Relaxed structures from a DFT study of interstitial F at the 90° Shockley partial in Ge (Fd-3m)

They can include metastable forms and reference structures, such as a clean host or a free molecule. Learned potentials proposed many of the starting structures, and made any amorphous part.

The defect in the dipole's cell (FGe576, charge -1), relaxed in r2SCAN:
577
Lattice="19.6666 -19.7399 -0.006 21.9507 19.7399 -0.0039 0 0 16.0607" pbc="T T T"
Ge 17.188 -13.553 0.026
Ge 24.108 -13.559 0.035
Ge 19.5 -12.735 0.025
Ge 26.373 -12.69 0.031
Ge 12.455 -10.282 0.019
Ge 7.801 -6.95 0.043
Ge 10.131 -6.042 0.04
Ge 32.106 3.484 -0.002
Ge 32.087 6.023 0.008
Ge 34.412 6.953 0.023
Ge 27.414 9.455 0
Ge 29.755 10.285 0.019
Ge 15.825 12.72 0.016
Ge 22.713 12.745 0.026
Ge 18.099 13.573 0.025
Ge 25.025 13.566 0.037
Ge 21.943 -16.855 0.078
Ge 17.291 -16.015 0.057
Ge 10.12 -3.519 0.065
Ge 33.134 -3.042 0.099
Ge 5.28 -2.87 0.098
Ge 39.618 -0.409 0.126
Ge 36.927 2.9 0.055
Ge 9.042 3.031 0.114
Ge 4.544 3.729 0.089
Ge 18.002 16.026 0.065
Ge 24.925 16.027 0.074
Ge 20.273 16.868 0.072
Ge 4.952 -0.409 0.245
Ge 2.603 0.425 0.165
Ge 37.252 0.439 0.167
Ge 9.492 0.653 0.54
Ge 32.553 -0.831 0.997
Ge 11.861 0.671 1.496
Ge 30.187 -0.696 1.707
Ge 16.439 -0.413 1.781
Ge 27.506 -6.209 1.947
Ge 27.538 -3.78 1.928
Ge 20.769 -3.7 1.923
Ge 13.725 -3.628 1.901
Ge 29.838 -3.092 1.923
Ge 16.126 -2.862 1.903
Ge 23.102 -2.86 1.925
Ge 23.394 -0.407 1.879
Ge 18.795 0.417 1.857
Ge 25.759 0.416 1.853
Ge 19.096 2.869 1.906
Ge 26.078 2.866 1.922
Ge 12.308 3.052 1.868
Ge 28.487 3.626 1.927
Ge 21.43 3.71 1.924
Ge 14.62 3.76 1.887
Ge 14.678 6.199 1.93
Ge 16.977 7.007 1.947
Ge 10.122 7.105 1.946
Ge 13.673 -13.579 2.042
Ge 20.666 -13.562 2.038
Ge 15.999 -12.742 2.031
Ge 22.957 -12.734 2.036
Ge 15.971 -10.27 2.001
Ge 22.912 -10.281 1.998
Ge 29.773 -10.22 1.951
Ge 18.3 -9.453 1.993
Ge 11.288 -9.424 2.029
Ge 25.201 -9.443 1.993
Ge 32.074 -7.077 1.955
Ge 18.331 -6.987 1.957
Ge 25.21 -7.003 1.962
Ge 11.302 -6.914 2.035
Ge 20.66 -6.162 1.956
Ge 34.352 -6.247 2.035
Ge 13.659 -6.114 1.956
Ge 28.549 6.113 1.968
Ge 21.542 6.172 1.955
Ge 30.913 6.903 2.014
Ge 23.874 6.997 1.966
Ge 30.923 9.418 2.022
Ge 16.996 9.453 1.98
Ge 23.908 9.462 1.997
Ge 12.429 10.247 1.956
Ge 19.29 10.288 1.992
Ge 26.238 10.278 2.01
Ge 19.252 12.743 2.027
Ge 26.214 12.752 2.04
Ge 21.546 13.572 2.036
Ge 18.486 -16.845 2.071
Ge 20.776 -16.018 2.076
Ge 6.589 -6.147 2.055
Ge 34.295 -3.818 2.098
Ge 6.511 -3.672 2.093
Ge 36.523 -2.889 2.079
Ge 8.828 -2.768 2.11
Ge 40.76 0.432 2.122
Ge 33.384 2.787 2.067
Ge 5.692 2.897 2.108
Ge 35.707 3.687 2.063
Ge 7.913 3.827 2.109
Ge 7.852 6.259 2.051
Ge 21.443 16.028 2.072
Ge 23.735 16.857 2.085
Ge 1.486 -0.417 2.155
Ge 36.202 -0.431 2.215
Ge 6.06 0.445 2.278
Ge 8.436 -0.324 2.474
Ge 33.867 0.394 2.569
Ge 12.924 -0.309 3.58
Ge 29.27 0.292 3.81
Ge 15.319 0.428 3.76
Ge 17.277 -3.697 3.917
Ge 24.209 -3.689 3.94
Ge 19.636 -2.872 3.925
Ge 26.524 -2.867 3.934
Ge 12.555 -2.76 3.898
Ge 19.922 -0.417 3.869
Ge 26.868 -0.419 3.855
Ge 22.278 0.425 3.889
Ge 29.644 2.758 3.934
Ge 15.668 2.874 3.886
Ge 22.567 2.881 3.926
Ge 17.985 3.702 3.913
Ge 24.93 3.701 3.935
Ge 11.259 3.936 3.901
Ge 11.263 6.337 3.941
Ge 13.576 7.043 3.942
Ge 17.194 -13.554 4.043
Ge 19.504 -12.733 4.04
Ge 26.375 -12.686 4.047
Ge 12.454 -10.283 4.035
Ge 19.464 -10.272 4.006
Ge 26.34 -10.252 4.005
Ge 14.793 -9.448 4.004
Ge 21.774 -9.445 4.001
Ge 28.63 -9.437 3.964
Ge 14.822 -6.963 3.968
Ge 21.801 -6.985 3.969
Ge 28.628 -7.018 3.959
Ge 30.943 -6.306 3.961
Ge 17.175 -6.163 3.959
Ge 24.109 -6.147 3.966
Ge 30.944 -3.903 3.951
Ge 32.078 6.043 4.04
Ge 18.089 6.162 3.951
Ge 25.032 6.169 3.968
Ge 20.401 6.998 3.964
Ge 27.389 6.964 3.982
Ge 34.41 6.953 4.044
Ge 27.415 9.45 4.012
Ge 13.576 9.463 3.965
Ge 20.433 9.458 3.996
Ge 15.869 10.268 3.996
Ge 22.745 10.284 4.007
Ge 29.755 10.283 4.031
Ge 15.836 12.7 4.041
Ge 22.712 12.746 4.04
Ge 18.106 13.567 4.04
Ge 21.942 -16.855 4.092
Ge 17.301 -16.014 4.074
Ge 24.109 -13.557 4.05
Ge 7.8 -6.95 4.056
Ge 10.129 -6.042 4.055
Ge 10.118 -3.519 4.079
Ge 33.177 -2.999 4.116
Ge 5.279 -2.869 4.111
Ge 39.682 -0.411 4.139
Ge 36.947 2.884 4.077
Ge 9.041 3.03 4.128
Ge 32.09 3.521 4.052
Ge 4.544 3.73 4.104
Ge 25.024 13.567 4.05
Ge 18.012 16.017 4.082
Ge 24.924 16.028 4.087
Ge 20.284 16.863 4.086
Ge 2.599 0.424 4.174
Ge 37.35 0.43 4.175
Ge 4.949 -0.408 4.256
Ge 32.762 -0.613 4.586
Ge 9.49 0.652 4.556
Ge 11.86 0.67 5.512
Ge 30.431 -0.614 5.761
Ge 16.44 -0.412 5.791
Ge 20.768 -3.698 5.938
Ge 27.598 -3.727 5.946
Ge 13.725 -3.627 5.915
Ge 29.913 -3.005 5.945
Ge 16.127 -2.861 5.917
Ge 23.098 -2.858 5.943
Ge 23.395 -0.406 5.897
Ge 18.797 0.418 5.863
Ge 25.758 0.412 5.882
Ge 19.097 2.871 5.918
Ge 26.076 2.864 5.94
Ge 12.307 3.051 5.883
Ge 21.431 3.709 5.934
Ge 14.62 3.759 5.902
Ge 14.678 6.198 5.944
Ge 16.005 -12.738 6.045
Ge 15.975 -10.267 6.015
Ge 22.921 -10.272 6.013
Ge 29.776 -10.221 5.967
Ge 11.287 -9.422 6.044
Ge 18.302 -9.45 6.008
Ge 25.211 -9.427 6.008
Ge 32.08 -7.078 5.977
Ge 18.332 -6.985 5.972
Ge 25.23 -6.981 5.977
Ge 20.66 -6.16 5.971
Ge 27.53 -6.168 5.963
Ge 34.358 -6.244 6.046
Ge 13.659 -6.113 5.97
Ge 28.483 3.623 5.954
Ge 28.547 6.111 5.988
Ge 21.542 6.172 5.967
Ge 30.905 6.919 6.037
Ge 16.979 7.002 5.965
Ge 23.874 6.996 5.978
Ge 10.122 7.105 5.961
Ge 17 9.446 6
Ge 30.919 9.428 6.04
Ge 23.907 9.462 6.011
Ge 12.431 10.246 5.973
Ge 19.292 10.286 6.009
Ge 26.237 10.279 6.021
Ge 19.255 12.74 6.045
Ge 18.493 -16.846 6.088
Ge 20.781 -16.015 6.092
Ge 13.683 -13.579 6.056
Ge 20.671 -13.558 6.054
Ge 22.962 -12.727 6.051
Ge 11.302 -6.912 6.05
Ge 6.587 -6.147 6.068
Ge 34.306 -3.819 6.102
Ge 6.509 -3.671 6.107
Ge 36.535 -2.892 6.088
Ge 8.826 -2.768 6.125
Ge 40.785 0.433 6.146
Ge 33.408 2.773 6.077
Ge 5.692 2.896 6.122
Ge 35.714 3.69 6.073
Ge 7.913 3.827 6.124
Ge 7.853 6.258 6.066
Ge 26.212 12.752 6.053
Ge 21.549 13.57 6.053
Ge 21.447 16.025 6.089
Ge 23.738 16.856 6.101
Ge 1.502 -0.417 6.177
Ge 36.264 -0.43 6.185
Ge 6.054 0.444 6.294
Ge 33.94 0.365 6.441
Ge 8.432 -0.325 6.489
Ge 12.927 -0.309 7.595
Ge 29.301 0.281 7.847
Ge 15.324 0.428 7.774
Ge 17.275 -3.696 7.931
Ge 19.632 -2.872 7.939
Ge 26.531 -2.852 7.945
Ge 12.556 -2.759 7.913
Ge 19.912 -0.417 7.879
Ge 26.884 -0.406 7.885
Ge 22.259 0.427 7.896
Ge 15.669 2.874 7.901
Ge 22.561 2.881 7.94
Ge 17.987 3.701 7.93
Ge 24.924 3.704 7.948
Ge 11.259 3.935 7.916
Ge 12.456 -10.283 8.048
Ge 19.466 -10.271 8.02
Ge 26.342 -10.251 8.019
Ge 14.794 -9.446 8.018
Ge 21.775 -9.443 8.015
Ge 28.63 -9.434 7.976
Ge 14.822 -6.962 7.982
Ge 21.803 -6.983 7.982
Ge 28.631 -7.014 7.971
Ge 30.942 -6.294 7.975
Ge 17.174 -6.163 7.974
Ge 24.112 -6.143 7.979
Ge 30.963 -3.89 7.968
Ge 24.217 -3.685 7.951
Ge 29.642 2.752 7.96
Ge 32.088 3.522 8.044
Ge 32.08 6.042 8.046
Ge 18.091 6.161 7.969
Ge 25.028 6.171 7.983
Ge 11.263 6.336 7.955
Ge 13.578 7.039 7.957
Ge 20.403 6.995 7.98
Ge 27.382 6.971 7.994
Ge 13.579 9.458 7.978
Ge 20.434 9.455 8.014
Ge 27.412 9.455 8.025
Ge 15.87 10.269 8.013
Ge 22.746 10.282 8.024
Ge 29.751 10.294 8.045
Ge 21.946 -16.855 8.109
Ge 17.299 -16.016 8.087
Ge 17.196 -13.555 8.057
Ge 24.11 -13.556 8.065
Ge 19.505 -12.732 8.055
Ge 26.376 -12.685 8.062
Ge 7.798 -6.944 8.071
Ge 10.129 -6.04 8.07
Ge 10.118 -3.517 8.094
Ge 33.192 -2.974 8.101
Ge 5.279 -2.871 8.129
Ge 36.947 2.878 8.086
Ge 9.041 3.029 8.144
Ge 4.546 3.73 8.119
Ge 34.411 6.953 8.054
Ge 15.836 12.702 8.054
Ge 22.712 12.744 8.057
Ge 18.106 13.567 8.056
Ge 25.025 13.565 8.067
Ge 18.015 16.018 8.095
Ge 24.924 16.026 8.105
Ge 20.286 16.863 8.101
Ge 39.686 -0.41 8.154
Ge 2.602 0.424 8.2
Ge 37.355 0.422 8.179
Ge 32.678 -0.583 8.332
Ge 4.951 -0.409 8.278
Ge 9.488 0.651 8.57
Ge 11.86 0.669 9.527
Ge 30.432 -0.605 9.848
Ge 16.442 -0.412 9.808
Ge 13.726 -3.626 9.93
Ge 16.127 -2.861 9.932
Ge 23.363 -0.403 9.906
Ge 18.8 0.416 9.882
Ge 25.712 0.419 9.876
Ge 19.097 2.868 9.935
Ge 12.307 3.051 9.898
Ge 14.62 3.758 9.917
Ge 15.975 -10.267 10.028
Ge 22.918 -10.275 10.028
Ge 29.776 -10.221 9.979
Ge 18.302 -9.45 10.022
Ge 25.207 -9.432 10.021
Ge 32.083 -7.084 9.981
Ge 18.332 -6.986 9.986
Ge 25.225 -6.988 9.99
Ge 20.659 -6.16 9.984
Ge 27.521 -6.175 9.974
Ge 13.66 -6.111 9.985
Ge 20.767 -3.699 9.951
Ge 27.591 -3.737 9.951
Ge 29.894 -2.996 9.951
Ge 23.096 -2.858 9.952
Ge 26.068 2.867 9.953
Ge 28.47 3.644 9.956
Ge 21.431 3.708 9.951
Ge 28.541 6.126 10
Ge 14.679 6.198 9.96
Ge 21.543 6.171 9.985
Ge 30.9 6.931 10.036
Ge 16.978 7.005 9.983
Ge 23.875 6.995 9.995
Ge 10.122 7.105 9.975
Ge 16.997 9.452 10.02
Ge 23.908 9.461 10.028
Ge 12.433 10.242 9.984
Ge 19.291 10.286 10.026
Ge 26.238 10.278 10.039
Ge 18.495 -16.847 10.1
Ge 20.782 -16.016 10.107
Ge 13.682 -13.581 10.066
Ge 20.67 -13.56 10.068
Ge 16.004 -12.738 10.057
Ge 22.96 -12.73 10.066
Ge 11.288 -9.419 10.056
Ge 11.302 -6.91 10.065
Ge 34.355 -6.235 10.056
Ge 6.588 -6.147 10.087
Ge 34.302 -3.808 10.09
Ge 6.509 -3.671 10.125
Ge 36.53 -2.884 10.096
Ge 8.827 -2.768 10.142
Ge 33.399 2.769 10.055
Ge 5.692 2.896 10.139
Ge 35.706 3.687 10.078
Ge 7.913 3.826 10.139
Ge 7.852 6.258 10.081
Ge 30.918 9.436 10.05
Ge 19.252 12.74 10.06
Ge 26.213 12.751 10.071
Ge 21.547 13.57 10.071
Ge 21.445 16.026 10.105
Ge 23.736 16.856 10.12
Ge 1.495 -0.418 10.2
Ge 36.222 -0.426 10.173
Ge 40.773 0.431 10.169
Ge 33.863 0.326 10.252
Ge 6.056 0.444 10.313
Ge 8.434 -0.325 10.507
Ge 12.928 -0.309 11.61
Ge 29.118 0.327 11.747
Ge 15.324 0.427 11.79
Ge 17.276 -3.697 11.947
Ge 12.557 -2.76 11.929
Ge 19.912 -0.417 11.902
Ge 26.774 -0.42 11.891
Ge 22.259 0.427 11.921
Ge 15.669 2.874 11.917
Ge 17.987 3.7 11.945
Ge 11.26 3.936 11.931
Ge 19.464 -10.273 12.035
Ge 26.336 -10.257 12.033
Ge 14.794 -9.445 12.031
Ge 21.773 -9.447 12.03
Ge 28.625 -9.445 11.989
Ge 14.822 -6.962 11.997
Ge 21.798 -6.988 11.997
Ge 28.62 -7.029 11.98
Ge 30.935 -6.328 11.982
Ge 17.175 -6.163 11.988
Ge 24.105 -6.151 11.992
Ge 30.933 -3.934 11.953
Ge 24.203 -3.694 11.964
Ge 19.634 -2.873 11.954
Ge 26.515 -2.872 11.951
Ge 29.611 2.764 11.963
Ge 22.56 2.881 11.959
Ge 32.07 3.544 12.012
Ge 24.922 3.705 11.964
Ge 32.068 6.059 12.044
Ge 18.091 6.159 11.984
Ge 25.029 6.171 12.001
Ge 11.264 6.338 11.97
Ge 13.578 7.042 11.972
Ge 20.403 6.995 11.996
Ge 27.383 6.972 12.013
Ge 13.577 9.461 11.994
Ge 20.434 9.456 12.03
Ge 27.414 9.455 12.045
Ge 15.864 10.282 12.033
Ge 22.746 10.282 12.04
Ge 21.942 -16.856 12.126
Ge 17.305 -16.014 12.098
Ge 17.194 -13.553 12.069
Ge 24.107 -13.559 12.081
Ge 19.503 -12.733 12.069
Ge 26.373 -12.69 12.077
Ge 12.455 -10.28 12.061
Ge 7.8 -6.948 12.089
Ge 10.131 -6.041 12.086
Ge 10.12 -3.519 12.11
Ge 33.146 -2.989 12.078
Ge 5.279 -2.87 12.146
Ge 36.951 2.89 12.09
Ge 4.543 3.728 12.136
Ge 34.408 6.958 12.061
Ge 29.754 10.287 12.064
Ge 15.825 12.722 12.074
Ge 22.712 12.744 12.073
Ge 18.102 13.57 12.072
Ge 25.025 13.566 12.084
Ge 18.008 16.021 12.1
Ge 24.924 16.027 12.122
Ge 20.279 16.865 12.118
Ge 32.511 -0.621 12.153
Ge 39.656 -0.41 12.174
Ge 2.596 0.423 12.22
Ge 37.307 0.425 12.18
Ge 9.042 3.03 12.159
Ge 4.948 -0.409 12.297
Ge 9.492 0.652 12.586
Ge 11.863 0.67 13.542
Ge 30.293 -0.629 13.643
Ge 16.44 -0.413 13.826
Ge 33.88 0.436 13.85
Ge 13.727 -3.628 13.946
Ge 29.878 -3.024 13.931
Ge 16.128 -2.862 13.948
Ge 23.361 -0.406 13.937
Ge 18.797 0.416 13.901
Ge 25.707 0.423 13.915
Ge 12.308 3.052 13.914
Ge 14.62 3.759 13.933
Ge 15.977 -10.259 14.043
Ge 22.914 -10.279 14.043
Ge 29.775 -10.22 13.994
Ge 18.304 -9.447 14.037
Ge 25.203 -9.438 14.036
Ge 32.077 -7.082 13.998
Ge 18.332 -6.984 14.002
Ge 25.217 -6.995 14.004
Ge 20.659 -6.161 14
Ge 27.515 -6.192 13.985
Ge 13.66 -6.114 14
Ge 27.573 -3.756 13.96
Ge 20.764 -3.7 13.968
Ge 23.093 -2.861 13.968
Ge 19.096 2.868 13.951
Ge 26.065 2.87 13.973
Ge 33.413 2.869 14.011
Ge 28.471 3.638 13.979
Ge 21.43 3.709 13.968
Ge 28.543 6.122 14.02
Ge 14.678 6.199 13.976
Ge 21.543 6.171 14.001
Ge 16.978 7.004 13.996
Ge 23.874 6.996 14.012
Ge 10.123 7.106 13.99
Ge 16.997 9.451 14.031
Ge 23.908 9.461 14.044
Ge 12.433 10.243 14.002
Ge 19.29 10.288 14.04
Ge 18.484 -16.846 14.119
Ge 20.775 -16.018 14.124
Ge 13.687 -13.552 14.078
Ge 20.665 -13.562 14.084
Ge 16.01 -12.727 14.071
Ge 22.957 -12.733 14.082
Ge 11.288 -9.424 14.073
Ge 11.303 -6.913 14.081
Ge 34.337 -6.2 14.077
Ge 6.589 -6.148 14.102
Ge 6.511 -3.672 14.14
Ge 34.275 -3.748 14.095
Ge 36.527 -2.888 14.11
Ge 35.735 3.725 14.081
Ge 7.853 6.258 14.096
Ge 30.907 6.911 14.061
Ge 30.922 9.423 14.071
Ge 26.238 10.279 14.056
Ge 19.251 12.744 14.075
Ge 26.214 12.752 14.087
Ge 21.546 13.571 14.085
Ge 21.441 16.028 14.121
Ge 23.733 16.857 14.135
Ge 8.829 -2.768 14.156
Ge 1.48 -0.418 14.217
Ge 36.197 -0.435 14.207
Ge 40.75 0.431 14.187
Ge 5.693 2.896 14.154
Ge 7.914 3.827 14.154
Ge 6.061 0.445 14.326
Ge 8.437 -0.324 14.521
F 32.706 0.281 15.509
Ge 12.927 -0.31 15.626
Ge 29.262 0.295 15.736
Ge 15.323 0.427 15.807
Ge 12.557 -2.76 15.944
Ge 19.91 -0.418 15.921
Ge 26.861 -0.426 15.884
Ge 22.256 0.428 15.944
Ge 15.668 2.874 15.933
Ge 11.259 3.937 15.946
Ge 26.335 -10.257 16.048
Ge 14.794 -9.448 16.049
Ge 21.772 -9.447 16.046
Ge 28.625 -9.446 16.006
Ge 14.822 -6.964 16.013
Ge 21.798 -6.987 16.013
Ge 28.615 -7.03 15.997
Ge 30.928 -6.32 15.996
Ge 17.174 -6.164 16.005
Ge 24.107 -6.151 16.009
Ge 30.899 -3.919 15.969
Ge 17.275 -3.698 15.964
Ge 24.206 -3.692 15.978
Ge 19.633 -2.874 15.972
Ge 26.524 -2.876 15.964
Ge 29.646 2.749 15.97
Ge 22.56 2.882 15.976
Ge 17.986 3.7 15.961
Ge 24.922 3.706 15.984
Ge 18.091 6.16 15.998
Ge 25.029 6.173 16.017
Ge 11.263 6.339 15.986
Ge 13.577 7.042 15.988
Ge 20.402 6.996 16.011
Ge 27.384 6.972 16.029
Ge 13.576 9.461 16.011
Ge 20.434 9.457 16.043
Ge 15.863 10.282 16.038
Ge 19.462 -10.273 16.051
Ge 22.746 10.283 16.054
